Computed values

Formula & Space group & Functional & Result \\
\hline
TiWSi2O8 & Imm2, #44 & SOGGA & density of states within about 0.4 eV of the Fermi level 0.339 states/eV per atom; spin polarisation near the Fermi level 16.75 %; largest spin moment on one atom 0.233 μB \\
MgAg4P2 & P4_2/mnm, #136 & PBEsol & density of states within about 0.4 eV of the Fermi level 0.143 states/eV per atom; shear modulus (Hill average) 25.73 GPa; Young's modulus (Hill average) 70.59 GPa; elastic constant C11 124.9 GPa; elastic constant C12 75.29 GPa; elastic constant C13 73.74 GPa \\